Calculated properties

formula	space group	case	functional	result
3R-indium monoselenide	-	uniaxially strained by -1.5% along [1-100]	rev-vdW-DF2	energy relative to the unstrained cell 1.180 meV/atom; uniaxial stress, positive in tension -0.788 GPa
strontium orthogermanate	I4/mmm, no. 139	under biaxial strain of +1% in the (001) plane	PET-MAD-S 1.6 (machine-learned potential)	energy relative to the unstrained cell 1.703 meV/atom; mean in-plane stress, positive in tension 2.057 GPa